Computed values

| Crystal | Space group | Method | ΔHf [eV/atom] |
|---|---|---|---|
| ThZr₅Ni₂ | No. 8 | DFT-r2SCAN | -0.2 |